Within TM, C13H6Se12 (#2) is found to have an electron band mass of 1.96 mₑ.
HgCdSeTe (#115) was studied in Stillinger-Weber (force field), where its V/N equals 30.8 A^3/atom.
Within PET-OMat-S (machine-learned potential), Fe6CoPtNi4 (#38) (remark: without LO-TO splitting) is found to have a top zone-centre optical mode of 288 cm^-1.
Within MACE-MPA-0 (machine-learned potential), MgCoPI (Pmm2) is found to have a lowest optical-branch frequency at the BZ center (negative for an imaginary mode) of -41.14 cm^-1.
Co3Ni (#139) was studied in MEAM (force field) (remark: without LO-TO splitting), where its top zone-centre optical mode equals 290 cm^-1.
Within hybrid DFT (HSE06), Cd3Zn3S2Se4 (P3m1) is found to have a V/N of 24.9 A^3/atom.
ZnMoO3 (#161) was studied in DFT (r2SCAN), where its V/N equals 10.8 A^3/atom.
cinnabar-type mercury selenide (#154) was studied in GW (G₀W₀@PBE), where its theoretical bandgap equals 1.40 eV. As measured, HgSe (F-43m) has a band gap of 0.0 eV (zero-gap material).